SiH2Cl(ads) on Ru(0001) | RPBE//rev-vdW-DF2 (remark: the same calculation in rev-vdW-DF2 missed its lab check; some starts fell apart, so it may be short-lived) | formation energy referenced to gas-phase SiH4, HCl and H2 -2.55 eV
(CH3)3CN-precovered Mo(110) (1.7 (CH3)3CN per nm²) with adsorbed OH, 1.75 nm² cell | rev-vdW-DF2 (remark: this method missed its lab check on clean surfaces) | formation energy relative to H2O(g) and H2(g) -1.40 eV
F on O's site in amorphous InGaZnO4 (cooled at 3 K/ps), at an O site originally bonded to Zn at 1.98 Å, In at 2.15 Å, In at 2.17 Å, In at 2.19 Å, Fermi level at the conduction band minimum, against ½F2 and ½O2 | r²SCAN (remark: a learned potential made the glass; not checked against measurements; one site in one model) | defect formation energy, q = +1 -1.37 eV | defect formation energy, q = -1 1.50 eV